{"compound": "C16H26Cu2N4O12", "space_group": "P-1", "system": "(010) surface, ending in H (out of H2O) over half a plane of H, C, HO (out of H2O) and H", "method": "r²SCAN+rVV10", "on-site magnetic moment μ of the outermost Cu atoms [Bohr magnetons]": 0.67}
{"compound": "HfVGe(001) slab", "space_group": "I4/mmm, tetragonal", "system": "top layer Hf, then Ge", "method": "r²SCAN", "on-site magnetic moment μ of the outermost V atoms [Bohr magnetons]": 0.86}
{"compound": "CeY3S6(100) slab", "space_group": "P2_1/m, monoclinic", "system": "top layer Ce, then S", "method": "r²SCAN", "on-site magnetic moment μ of the outermost Ce atoms [Bohr magnetons]": 0.97}
{"compound": "Sr3IrO6", "space_group": "P21/c", "system": "(10-1) surface, ending in O over O and O", "method": "r²SCAN", "on-site magnetic moment μ of the outermost Ir atoms [Bohr magnetons]": 1.02}
{"compound": "AgVP2O7", "space_group": "P21/c", "system": "(10-1) surface, ending in O (out of PO) over O, P (out of PO), O, O, P, 3 O, AgV, AgV, 3 O, P, O, O and PO", "method": "r²SCAN+U", "on-site magnetic moment μ of the outermost V atoms [Bohr magnetons]": 1.52}
{"compound": "M'-type YbTaO4(11-1) slab", "system": "top layer O, then 2 O", "method": "r²SCAN", "on-site magnetic moment μ of the outermost Yb atoms [Bohr magnetons]": 0.92}
{"compound": "Cu2GaCrO4(10-10) slab", "space_group": "P-3m1, trigonal", "system": "top layer CuO2, then GaCr", "method": "r²SCAN+U", "on-site magnetic moment μ of the outermost Cr atoms [Bohr magnetons]": 2.37}
{"compound": "CaCo2Ga3(110) slab", "space_group": "Cmcm, orthorhombic", "system": "top layer a half-occupied layer of Ga, then a half-occupied layer of Ga and Ca", "method": "r²SCAN", "on-site magnetic moment μ of the outermost Co atoms [Bohr magnetons]": 1.57}